Compound & Space group & Case & Functional & Remark & Result \\
\hline
Ca5AuSi2 & Fmmm & Bi substituting for Si, 1 in 8 & DFT-PBEsol & doubtful: the average over energy may be far from the value at the Fermi level itself, and can even change the other way & density of states within about 0.4 eV of the Fermi level 0.564 states/eV per atom \\
ScU$_{3}$Co$_{6}$Ge$_{2}$ & P3m1, No. 156 & - & WC & - & density of states within about 0.4 eV of the Fermi level 1.363 states/eV per atom; largest spin moment on one atom 0.000 μB \\
infinite-layer CaCuO$_{2}$ & - & - & DFT-HSE06 & - & density of states within about 0.4 eV of the Fermi level 0.136 states/eV per atom \\
Zr$_{4}$N$_{3}$ & C2/m, No. 12 & $\mathrm{H_{i}}^{×}$, 42-atom host supercell & DFT (LDA) & - & density of states within about 0.4 eV of the Fermi level 0.378 states/eV per atom \\
TiMo$_{7}$ & P4/mmm, No. 123 & - & BEEF-vdW & - & density of states within about 0.4 eV of the Fermi level 0.584 states/eV per atom \\
Zr$_{4}$Ni$_{4}$LiAg & P4/m, No. 83 & - & r2SCAN+rVV10 & - & density of states within about 0.4 eV of the Fermi level 0.686 states/eV per atom \\
hcp silver & - & $\mathrm{Na_{Ag}}$, substitution level 1/36 & DFT-PBEsol & - & density of states within about 0.4 eV of the Fermi level 0.286 states/eV per atom \\
NiTi & I4/mmm, No. 139 & - & DFT-PBEsol & - & density of states within about 0.4 eV of the Fermi level 1.188 states/eV per atom; spin polarisation near the Fermi level -0.57 %; largest spin moment on one atom 0.086 μB \\
CaCu$_{2}$Si & P6$_{3}$/mmc, No. 194 & - & AM05 & doubtful & density of states within about 0.4 eV of the Fermi level 0.343 states/eV per atom \\
SnSi$_{6}$C$_{2}$Ge$_{5}$ & R3m, No. 160 & $\mathrm{Pb_{Si}}$ (site 5 of 6), substitution level 1/18 & GFN1-xTB (tight binding) & - & density of states within about 0.4 eV of the Fermi level 0.118 states/eV per atom \\
ZrZn3 & Pm-3m & Sc substituting for Zr, 1 in 8 & DFT-r2SCAN & - & density of states within about 0.4 eV of the Fermi level 0.614 states/eV per atom \\
tin ditelluride (SnTe$_{2}$) & I4/mmm, No. 139 & $\mathrm{Sb_{Sn}}$, substitution level 1/10 & rev-vdW-DF2 & - & density of states within about 0.4 eV of the Fermi level 0.570 states/eV per atom \\
FeCoAs & P31m, No. 157 & $\mathrm{Mn_{Co}}$, substitution level 1/9 & DFT-PBEsol & - & density of states within about 0.4 eV of the Fermi level 0.849 states/eV per atom; spin polarisation near the Fermi level -59.29 %; net spin moment of the cell 21.16 μB; largest spin moment on one atom 2.110 μB \\
TaPt$_{3}$Se$_{6}$Te$_{2}$ & P3m1, No. 156 & - & HSE06+D3(BJ) & doubtful: it relaxed to a cell whose proportions differ from the given one's by over 8% & density of states within about 0.4 eV of the Fermi level 0.298 states/eV per atom \\
Pt$_{3}$Ni$_{5}$ & C2/m, No. 12 & - & WC & - & density of states within about 0.4 eV of the Fermi level 1.461 states/eV per atom; spin polarisation near the Fermi level -53.89 %; largest spin moment on one atom 0.760 μB \\
Mo$_{2}$CrRuN$_{4}$ & P-3m1, No. 164 & $\mathrm{Cl_{N}}$ (next to 3 Mo and 3 Ru), substitution level 1/16 & DFT-PBEsol & - & density of states within about 0.4 eV of the Fermi level 0.629 states/eV per atom; spin polarisation near the Fermi level -0.39 %; net spin moment of the cell 0.364 μB; largest spin moment on one atom 1.309 μB \\
ScHfZr$_{2}$ & P4/mmm, No. 123 & $\mathrm{Zr_{Hf}}^{×}$, 32-atom host supercell & DFT-PBEsol & - & density of states within about 0.4 eV of the Fermi level 1.381 states/eV per atom \\
W3Mo3Al2 & Pmm2 & - & SG4 & - & density of states within about 0.4 eV of the Fermi level 0.419 states/eV per atom \\
AuHf$_{2}$N & P6$_{3}$/mmc & indium replacing gold, 1 in 8 & DFT-HSE06 & - & density of states within about 0.4 eV of the Fermi level 0.288 states/eV per atom \\
HfPdNiAl & P-3m1, No. 164 & - & DFT (LDA) & - & density of states within about 0.4 eV of the Fermi level 0.537 states/eV per atom \\
Ti$_{5}$Pd$_{3}$ & P4/mmm, No. 123 & $\mathrm{V_{Pd}}^{×}$ (site 2 of 2), 32-atom host supercell & DFT-PBEsol & - & density of states within about 0.4 eV of the Fermi level 0.974 states/eV per atom \\
La$_{5}$Ag$_{2}$Zn & I4/mcm, No. 140 & $\mathrm{La_{Ag}}^{×}$, 32-atom host supercell & r2SCAN+SOC & - & density of states within about 0.4 eV of the Fermi level 1.067 states/eV per atom \\
WTi$_{8}$CrC$_{10}$ & C2/m, No. 12 & $\mathrm{V_{Ti}}^{×}$ (site 2 of 4), 40-atom host supercell & DFT-r2SCAN & - & density of states within about 0.4 eV of the Fermi level 0.279 states/eV per atom; spin polarisation near the Fermi level 11.44 %; net spin moment of the cell 3.578 μB; largest spin moment on one atom 2.035 μB \\
Zr2Ni2P3 & P-1 & Pt substituting for Ni (site 1 of 2), 1 in 8 & r2SCAN+rVV10 & - & density of states within about 0.4 eV of the Fermi level 0.421 states/eV per atom \\